First-principles data

AlTiOx glass (Al:Ti = 75:25) by r2SCAN+rVV10 (remark: a learned potential made the glass; this method failed its lab check; its conductivities tend to be low) => Allen-Feldman thermal conductivity at 600 K 1.78 W/m-K
Y-Hf-Zr-O-N glass (cation ratio Y:Hf:Zr = 39:31:30, N/(N+O) = 0.29) by r2SCAN+rVV10 (remark: a learned potential made the glass) => specific heat capacity in the harmonic approximation at 100 K 0.148 J g⁻¹ K⁻¹, specific heat capacity in the harmonic approximation at 150 K 0.223 J g⁻¹ K⁻¹, specific heat capacity in the harmonic approximation at 200 K 0.281 J g⁻¹ K⁻¹, specific heat capacity in the harmonic approximation at 250 K 0.322 J g⁻¹ K⁻¹, specific heat capacity in the harmonic approximation at 300 K 0.352 J g⁻¹ K⁻¹, specific heat capacity in the harmonic approximation at 400 K 0.389 J g⁻¹ K⁻¹
amorphous Si65Al30B5 oxynitride with 56% N by r2SCAN+rVV10 (remark: a learned potential made the glass) => mass density 2.910 g/cm³, modulus of elasticity 186.483 GPa, mean cation coordination number 4.058, bond length averaged over all bonds 1.745 angstrom, ΔE_form -1.881 eV atom⁻¹
TaAlGaOx glass (Ta:Al:Ga = 69:26:5) by r2SCAN+rVV10 (remark: a learned potential made the glass) => specific heat capacity in the harmonic approximation at 500 K 0.405 J g⁻¹ K⁻¹, specific heat capacity in the harmonic approximation at 600 K 0.422 J g⁻¹ K⁻¹
AlYZrOx glass (Al:Y:Zr = 55:40:5) by r2SCAN+rVV10 (remark: a learned potential made the glass; this method failed its lab check; its conductivities tend to be low) => Allen-Feldman thermal conductivity at 600 K 1.20 W/m-K
SiNO glass (atomic ratio Si:N:O = 40:40:20), Cu interstitial (Cu_i), mean over sites by HSE06 hybrid DFT (remark: this method missed its lab check in oxides; a learned potential made the glass) => vertical transition level (-1 → 0) relative to the valence band maximum 1.58 eV, vertical trap depth below the conduction band edge for q = -1 → 0 3.11 eV
Si-Zr-O-N glass (cation ratio Si:Zr = 91:9, N/(N+O) = 0.5) by r2SCAN+rVV10 (remark: a learned potential made the glass; this method failed its lab check; its conductivities tend to be low) => κAF at 300 K 1.01 W/m-K, coefficient of thermal diffusivity at 300 K 0.522 mm²/s
TiSiNbOx glass (Ti:Si:Nb = 47:31:22) by r2SCAN+rVV10 (remark: a learned potential made the glass) => specific heat capacity in the harmonic approximation at 100 K 0.236 J g⁻¹ K⁻¹, specific heat capacity in the harmonic approximation at 150 K 0.369 J g⁻¹ K⁻¹, specific heat capacity in the harmonic approximation at 200 K 0.475 J g⁻¹ K⁻¹, specific heat capacity in the harmonic approximation at 250 K 0.559 J g⁻¹ K⁻¹, specific heat capacity in the harmonic approximation at 300 K 0.624 J g⁻¹ K⁻¹, specific heat capacity in the harmonic approximation at 400 K 0.714 J g⁻¹ K⁻¹
amorphous Al2O3, interstitial Mg by HSE06 hybrid DFT (remark: this method failed its lab check; a learned potential made the glass) => σ of ε(+2/+1) − E_VBM over sites 0.46 eV, σ of ε(+1/0) − E_VBM over sites 0.53 eV, σ of ε(+2/0) − E_VBM over sites 0.40 eV
amorphous Al oxynitride with 40% N by r2SCAN+rVV10 (remark: a learned potential made the glass) => Cahill-Pohl minimum thermal conductivity at 300 K 1.5 W/m-K, Cahill-Pohl lower limit to the thermal conductivity at high T 2.1 W/m-K, longitudinal acoustic (LA) sound velocity vLA 8.89 km s⁻¹, shear wave velocity 4.91 km s⁻¹
HfLaOx glass (Hf:La = 54:46) by r2SCAN+rVV10 (remark: a learned potential made the glass) => specific heat capacity in the harmonic approximation at 100 K 0.138 J g⁻¹ K⁻¹, specific heat capacity in the harmonic approximation at 150 K 0.197 J g⁻¹ K⁻¹, specific heat capacity in the harmonic approximation at 200 K 0.241 J g⁻¹ K⁻¹, specific heat capacity in the harmonic approximation at 250 K 0.272 J g⁻¹ K⁻¹, specific heat capacity in the harmonic approximation at 300 K 0.294 J g⁻¹ K⁻¹, specific heat capacity in the harmonic approximation at 400 K 0.321 J g⁻¹ K⁻¹
AlMgLaOx glass (Al:Mg:La = 75:19:6) by r2SCAN+rVV10 (remark: a learned potential made the glass; this method failed its lab check; its conductivities tend to be low) => κAF at 300 K 1.35 W/m-K, coefficient of thermal diffusivity at 300 K 0.554 mm²/s